Simulation summary

HSE12s predicts that EuMg<sub>5</sub> [C2/m, #12] has a DOS near E<sub>F</sub> (about ±0.2 eV) of 0.442 states/eV per atom, a degree of spin polarisation around E<sub>F</sub> of 11.40 %, a maximum local spin moment of 7.164 μB and an energy relative to the P6/mmm phase of 74.57 meV per atom.
HISS gives VNi2Al [P4/mmm] (-1% biaxial strain in the (001) plane) a DOS near E<sub>F</sub> (about ±0.2 eV) of 0.539 states/eV per atom, an average Fermi velocity of 4.208 10⁵ m/s, an E<sub>strained</sub> − E<sub>unstrained</sub> of 1.033 meV per atom and an average in-plane normal stress (+ tensile, − compressive) of -0.061 GPa.